1. TaPd6Zn (P4/mmm): r²SCAN (remark: metallic, and in good metals electrons carry most of the heat) κ_el at 300 K from the Wiedemann–Franz relation 47 W/(m K), ratio of bulk modulus to shear modulus 2.51, longitudinal elastic wave velocity (v_l) 4.87 km/s, transverse acoustic velocity 2.48 km/s, mean acoustic wave velocity 2.78 km/s, Debye temperature 337 K, lower limit of lattice thermal conductivity 0.90 W/(m K)
2. PrPt3B (P4mm): r²SCAN (remark: metallic, and in good metals electrons carry most of the heat) κ_el at 300 K from the Wiedemann–Franz relation 89 W/(m K), ratio of bulk modulus to shear modulus 2.78, longitudinal elastic wave velocity (v_l) 4.28 km/s, transverse acoustic velocity 2.11 km/s, mean acoustic wave velocity 2.37 km/s, Debye temperature 277 K, lower limit of lattice thermal conductivity 0.73 W/(m K)
3. W6AlSi (Pm-3): r²SCAN (remark: metallic, and in good metals electrons carry most of the heat) κ_el at 300 K from the Wiedemann–Franz relation 37 W/(m K), ratio of bulk modulus to shear modulus 1.79, longitudinal elastic wave velocity (v_l) 5.57 km/s, transverse acoustic velocity 3.15 km/s, mean acoustic wave velocity 3.50 km/s, Debye temperature 422 K, lower limit of lattice thermal conductivity 1.1 W/(m K)
4. SrZn5 (Pnma): r²SCAN (remark: metallic, and in good metals electrons carry most of the heat) κ_el at 300 K from the Wiedemann–Franz relation 20 W/(m K), ratio of bulk modulus to shear modulus 1.80, longitudinal elastic wave velocity (v_l) 4.23 km/s, transverse acoustic velocity 2.39 km/s, mean acoustic wave velocity 2.66 km/s, Debye temperature 298 K, lower limit of lattice thermal conductivity 0.71 W/(m K)
5. LaCu2GaSi (P4/nmm): r²SCAN (remark: metallic, and in good metals electrons carry most of the heat) κ_el at 300 K from the Wiedemann–Franz relation 42 W/(m K), ratio of bulk modulus to shear modulus 1.66, longitudinal elastic wave velocity (v_l) 5.21 km/s, transverse acoustic velocity 3.01 km/s, mean acoustic wave velocity 3.34 km/s, Debye temperature 383 K, lower limit of lattice thermal conductivity 0.92 W/(m K)
6. BaAgO2 (P4/mmm): r²SCAN (remark: metallic, and in good metals electrons carry most of the heat) electronic contribution to the thermal conductivity (WF law, PBEsol, 300 K) 37 W/(m K), ratio of bulk modulus to shear modulus 1.89, longitudinal elastic wave velocity (v_l) 4.87 km/s, transverse acoustic velocity 2.71 km/s, mean acoustic wave velocity 3.02 km/s, Debye temperature 352 K, lower limit of lattice thermal conductivity 0.88 W/(m K)
7. CuAl7 (Fm-3m): r²SCAN (remark: metallic, and in good metals electrons carry most of the heat) κ_el at 300 K from the Wiedemann–Franz relation 120 W/(m K), ratio of bulk modulus to shear modulus 1.88, longitudinal elastic wave velocity (v_l) 7.04 km/s, transverse acoustic velocity 3.93 km/s, mean acoustic wave velocity 4.37 km/s, Debye temperature 525 K, lower limit of lattice thermal conductivity 1.3 W/(m K)
8. HfNiPdAl (P63mc): r²SCAN (remark: metallic, and in good metals electrons carry most of the heat) κ_el at 300 K from the Wiedemann–Franz relation 34 W/(m K), ratio of bulk modulus to shear modulus 2.64, longitudinal elastic wave velocity (v_l) 5.03 km/s, transverse acoustic velocity 2.52 km/s, mean acoustic wave velocity 2.83 km/s, Debye temperature 338 K, lower limit of lattice thermal conductivity 0.90 W/(m K)